compound, symmetry, system, functional, remark, surface formation energy [J/m2]
Mg₂SbN, P6₃/mmc, (10-10) slab, DFT (r2SCAN), -, 0.9
CsLuCdTe3, Cmcm, (010) surface, r²SCAN+rVV10, may be polar, 0.6
La2MgRu2, P4/mbm, (210) surface, DFT (r2SCAN), perhaps lowered by a distortion, 0.8
IrRh₅Hf₄, Cmmm, (100) slab, DFT (r2SCAN), -, 1.9
V-phase Ni₄Ti₄Si₇, -, "(301) slab, spin-unpolarized", DFT (r2SCAN), -, 2.0
Sn₂Al₂O₇, C2/c, (11-2) slab, DFT (r2SCAN), -, 1.2
Rh₂CaO₄, Pnma, (201) slab, DFT (r2SCAN), -, 1.9
Zr₅N₂, C2/c, (111) slab, r²SCAN+rVV10, -, 2.3
Ga₈Cu₇LiO₁₆, P1, (010) slab, DFT (r2SCAN), may be polar, 1.0
Sn₂Zr, P6₂22, (22-43) slab, DFT (r2SCAN), -, 1.2
Ga₂ErSm₂, P4/mbm, (101) slab, DFT (r2SCAN), -, 1.3
ZrB, R-3m, (0001) slab, DFT (PBEsol), -, 1.7